ordered Si0.5Sn0.5 (space group Pm-3m) by RPBE (remark: doubtful: it includes the strain energy of another functional's geometry) -> energy relative to the P-3m1 structure 316.0 meV/atom
ordered Hg0.5Zn0.5Se (space group R3m) by r2SCAN+D3(BJ) -> energy relative to the P-3m1 structure -127.2 meV/atom
BiSe (space group P2_1/c) by MACE-MPA-0 (machine-learned potential) (remark: doubtful: it includes the strain energy of another functional's geometry) -> energy relative to the P-3m1 structure 125.8 meV/atom
La2O3 (space group P6/mmm), started as P321 by PBE -> energy relative to the P-3m1 structure 209.0 meV/atom
SnSi2 (space group Fm-3m) by GFN1-xTB (tight binding) -> energy relative to the P-3m1 structure 719.4 meV/atom
Na2NiO2 (space group P2_1/m) by PBEsol -> energy relative to the P-3m1 structure -281.2 meV/atom
SnGe (space group F-43m) by LDA -> energy relative to the P-3m1 structure -93.99 meV/atom
SnP (space group F-43m) by r2SCAN (remark: doubtful: it includes the strain energy of another functional's geometry) -> energy relative to the P-3m1 structure 255.1 meV/atom
Gd2O3 (space group P6/mmm) by SevenNet-l3i5 (machine-learned potential) -> energy relative to the P-3m1 structure 169.5 meV/atom
wurtzite Si0.5Ge0.5 by r2SCAN (remark: doubtful: it includes the strain energy of another functional's geometry) -> energy relative to the P-3m1 structure 1.49 meV/atom
BiTe (space group R-3m) by GFN1-xTB (tight binding) (remark: doubtful: it relaxed to a cell whose proportions differ from the given one's by over 8%) -> energy relative to the P-3m1 structure 158.4 meV/atom
SbTe (space group Fm-3m) by LDA (VWN) (remark: doubtful: it includes the strain energy of another functional's geometry) -> energy relative to the P-3m1 structure 102.1 meV/atom
ScAlN2 (space group I41/amd) by PBE -> energy relative to the P-3m1 structure 39.24 meV/atom
Na2VF6 (space group C2/m) by r2SCAN (remark: doubtful: it includes the strain energy of another functional's geometry) -> energy relative to the P-3m1 structure -29.94 meV/atom
LiSbS2 (space group C2/c) by PW91 (remark: doubtful: it includes the strain energy of another functional's geometry) -> energy relative to the P-3m1 structure -51.76 meV/atom
Au3In (space group Cmmm) by r2SCAN (remark: doubtful: it includes the strain energy of another functional's geometry) -> energy relative to the P-3m1 structure 59.16 meV/atom